Calculations on the band of the Si-H stretch of SiH bonded to Ge and two Si (one mode per cell) at the reacting site after the step H* + H* → H2(g) (with one atom from each of two neighbouring top atoms that aren't dimerised (SiH-H and GeH-H); each site atom also has an outer H) on H:Si(001)-2×1 (2.4 nm² supercell) with rev-vdW-DF2 (remark: not checked against measurements; the product may have lower forms) yield an integrated IR absorption intensity per cell, polarised along the surface normal of 18 km/mol.

With rev-vdW-DF2, we obtain for the band of the antisymmetric Si-Cl stretch of Cl bonded to Si (mixed with the motion of the slab's own bonds; the higher in wavenumber of 2 such; one mode per cell) at the reacting site after the step O-H* + SiCl4 → O-SiCl3* + HCl on amorphous SiO2 with 4.1 OH per nm² (1.5 nm² cell) (remark: not checked against measurements; one small patch, and a learned potential made the glass; the product may have lower forms; less sure, as it couples to atoms that were held) an integrated IR absorption intensity per cell, polarised along the surface normal of 1.7 km/mol.